| Compound | Case | Theory | Remark | Result |
|---|---|---|---|---|
| Hf0.5Zr0.5O2:Ga (Pca2₁, 6.25% cation-site substitution, 1.56% of O sites vacant for charge balance) | (001) film, biaxial strain ε = 0%, one quasi-random cation arrangement in a Hf15Zr15Ga2O63 cell | PBEsol | not checked against measurements | a-axis lattice constant 5.235 Å; unit-cell edge b 5.023 Å; unit-cell edge c 5.054 Å |
| reaction Co(acac)3(g) + 2 SiH2Cl2(g) → CoSi2(s) + 2 CH3CCH(g) + 3 CH2CO(g) + 3 CO(g) + 7/2 H2(g) + 4 HCl(g) | acac: acetylacetonate | ωB97M(2) with measured sublimation enthalpies and rev-vdW-DF2's formation energy of the solid | the same calculation in ωB97M-V missed its lab check | ΔHr at 298 K 13.02 eV |
| CO adsorbed on a (110) molybdenum surface already carrying 10.7 CO per square nanometer | lateral cell area: 1.12 nm² | RPBE//rev-vdW-DF2 | the same calculation in rev-vdW-DF2 missed its lab check on clean surfaces | adsorption energy E_ads (negative = bound) 0.01 eV; coverage-induced change in adsorption energy from the clean surface (positive if weaker) 1.46 eV |
| Si dangling bond (backed by two Si and one O) near the interface of SiO2 on Si(001) under 1.5% biaxial compression | 0.8 Å deep in the Si from interface 2, EF = Ev(Si), H2-molecule reservoir | HSE06 | one site in one model; not checked against measurements | formation energy relative to the H-passivated site (q = +1) 0.56 eV; formation energy relative to the H-passivated site (q = 0) 1.03 eV; formation energy relative to the H-passivated site (q = -1) 2.18 eV |